DFT results

We ran r²SCAN+rVV10 on restructured C54 TiSi2(001) with 11.5 I nm⁻² adsorbed on the initially bare surface (cell area 1.57 nm²) (remark: a rebuilt layer, which a real surface needn't reach; from a provisional projection) and found that its mean ICOHP of the intact back bonds to Si, Ti before the modification (surface Si bonded to 1 I of the added atoms) is -2.44 eV and its mean ICOHP of the intact back bonds to Si, Ti after the modification (surface Si bonded to 1 I of the added atoms) is -2.50 eV.